1. Ca5Sn in #65: DFT (r2SCAN) product of resistivity and electron mean free path along the least favourable axis 33.7 ×10⁻¹⁶ Ω m²
2. Y4Cu3Zn in #47: DFT (r2SCAN) product of resistivity and electron mean free path along the least favourable axis 18.3 ×10⁻¹⁶ Ω m²
3. Fe2RhCu in #65: DFT (r2SCAN) product of resistivity and electron mean free path along the least favourable axis 10.1 ×10⁻¹⁶ Ω m², spin polarization of the current 40 %
4. Cu3InTe4 in #115: r2SCAN+rVV10 product of resistivity and electron mean free path along the least favourable axis 60.9 ×10⁻¹⁶ Ω m²
5. La2Ni4AgSn3 in #115: DFT (r2SCAN) product of resistivity and electron mean free path along the least favourable axis 25.5 ×10⁻¹⁶ Ω m²
6. YNi2Zn4 in #136: DFT (r2SCAN) product of resistivity and electron mean free path along the least favourable axis 14.8 ×10⁻¹⁶ Ω m²
7. Pa3Hg in #123: DFT (r2SCAN) product of resistivity and electron mean free path along the least favourable axis 8.63 ×10⁻¹⁶ Ω m²
8. ScPd8Cu2 in #12: DFT (r2SCAN) product of resistivity and electron mean free path along the least favourable axis 23.1 ×10⁻¹⁶ Ω m²
9. CaRhSi2 in #63: DFT (r2SCAN) product of resistivity and electron mean free path along the least favourable axis 28.6 ×10⁻¹⁶ Ω m²
10. Ba4Sb2F in #139: r2SCAN+rVV10 product of resistivity and electron mean free path along the least favourable axis 53.7 ×10⁻¹⁶ Ω m²
11. Sr6NiGa in #38: DFT (r2SCAN) product of resistivity and electron mean free path along the least favourable axis 87.2 ×10⁻¹⁶ Ω m²
12. Sc3Pt2Zn in #164: DFT (r2SCAN) product of resistivity and electron mean free path along the least favourable axis 17.8 ×10⁻¹⁶ Ω m²
13. PdPtB in #43: DFT (r2SCAN) product of resistivity and electron mean free path along the least favourable axis 25.2 ×10⁻¹⁶ Ω m²
14. Y4PS3 in Cmmm: DFT (r2SCAN) product of resistivity and electron mean free path along the least favourable axis 17.2 ×10⁻¹⁶ Ω m²
15. Sr2CoPdO6 in #2: r2SCAN+U product of resistivity and electron mean free path along the least favourable axis 56.4 ×10⁻¹⁶ Ω m²
16. BiSc4N3 in #194: DFT (r2SCAN) product of resistivity and electron mean free path along the least favourable axis 35.7 ×10⁻¹⁶ Ω m²
17. CsNiNp2S4 in Cmcm: DFT (r2SCAN) product of resistivity and electron mean free path along the least favourable axis 958 ×10⁻¹⁶ Ω m², spin polarization of the current 100 %
18. Ti2Pd9Bi in #123: DFT (r2SCAN) product of resistivity and electron mean free path along the least favourable axis 49.0 ×10⁻¹⁶ Ω m²
19. Cr2FeRh9 in #123: DFT (r2SCAN) product of resistivity and electron mean free path along the least favourable axis 10.4 ×10⁻¹⁶ Ω m², spin polarization of the current 1 %
20. La2Ag3Au in #25: DFT (r2SCAN) product of resistivity and electron mean free path along the least favourable axis 19.1 ×10⁻¹⁶ Ω m²
21. MoCrMn in Imma: DFT (r2SCAN) product of resistivity and electron mean free path along the least favourable axis 15.1 ×10⁻¹⁶ Ω m², spin polarization of the current -4 %
22. HfTaNi6 in #187: DFT (r2SCAN) product of resistivity and electron mean free path along the least favourable axis 35.3 ×10⁻¹⁶ Ω m²
23. Cu2PtSi in #71: DFT (r2SCAN) product of resistivity and electron mean free path along the least favourable axis 16.4 ×10⁻¹⁶ Ω m²
24. Nb2RhPd in #123: DFT (r2SCAN) product of resistivity and electron mean free path along the least favourable axis 7.23 ×10⁻¹⁶ Ω m²